DFT results

## (11-20) AgBaAs surface in P6$_3$/mmc, hexagonal, 4.5 Å film
LDA results
EA: 2.90 eV

## MoSeS (molybdenum sulfoselenide), atomically thin sheet
PBE results
remark: doubtful
EA: 3.91 eV

## (001) CdSb$_4$ surface in P2$_1$/c, monoclinic, 13.6 Å film
PBE results
EA: 4.62 eV

## scheelite-type sodium rhenate(VII), (001) surface plane, 5.8 Å film
optB88-vdW results
EA: 4.56 eV